Simulation summary

Crystal; Space group; Method; Remark; Result
AgCoAl; R3m; EAM (force field); doubtful: it relaxed to a cell whose proportions differ from the given one's by over 8%; "C44 35.34 GPa; Voigt-Reuss-Hill Poisson ratio ν_VRH 0.351; longitudinal sound speed in the polycrystalline material 5.022 km s⁻¹; transverse wave speed cT in a polycrystalline solid 2.406 km s⁻¹; Debye temperature from elastic wave velocities 327.5 K"
BaLaBi; I4/mmm, tetragonal; MACE-MPA-0 (machine-learned potential); -; C44 13.28 GPa
Si3As4; P-43m, cubic; DFT (LDA); -; "C44 49.07 GPa; Voigt-Reuss-Hill Poisson ratio ν_VRH 0.241; longitudinal sound speed in the polycrystalline material 5.244 km s⁻¹; transverse wave speed cT in a polycrystalline solid 3.061 km s⁻¹; Debye temperature from elastic wave velocities 364.8 K"
BaSrHgAs2; P3m1, trigonal; DFT-PBE; -; C44 20.09 GPa
HfZrTiN3; P3m1, trigonal; PET-MAD-S 1.6 (machine-learned potential); -; "C44 177.2 GPa; Voigt-Reuss-Hill Poisson ratio ν_VRH 0.238; longitudinal sound speed in the polycrystalline material 6.757 km s⁻¹; transverse wave speed cT in a polycrystalline solid 3.963 km s⁻¹; Debye temperature from elastic wave velocities 585.6 K"
ZrNb4TaN6; P3m1; PET-OMat-S (machine-learned potential); -; C44 157.8 GPa
Sr2Hg4CdIn; R-3m, rhombohedral; PET-MAD-S 1.6 (machine-learned potential); -; C44 7.56 GPa
GaIn2AsSb2; P3m1; MACE-MPA-0 (machine-learned potential); -; C44 18.04 GPa
LiLa2ZnGa2; P-6m2, hexagonal; MACE-MPA-0 (machine-learned potential); doubtful: it relaxed to a cell whose proportions differ from the given one's by over 8%; "C44 27.64 GPa; Voigt-Reuss-Hill Poisson ratio ν_VRH 0.242; longitudinal sound speed in the polycrystalline material 3.747 km s⁻¹; transverse wave speed cT in a polycrystalline solid 2.187 km s⁻¹; Debye temperature from elastic wave velocities 252.5 K"
CaHf2W2S6; P4/mmm, tetragonal; PET-OMAD-S (machine-learned potential); -; C44 35.05 GPa
EuCdZnP2; P3m1, trigonal; MACE-MPA-0 (machine-learned potential); -; C44 29.20 GPa
ZrSiC2; R3m, rhombohedral; PET-MAD-S 1.6 (machine-learned potential); doubtful: the cell is unstable against strain in DFT; "C44 28.05 GPa; Voigt-Reuss-Hill Poisson ratio ν_VRH 0.329; longitudinal sound speed in the polycrystalline material 7.321 km s⁻¹; transverse wave speed cT in a polycrystalline solid 3.700 km s⁻¹; Debye temperature from elastic wave velocities 520.0 K"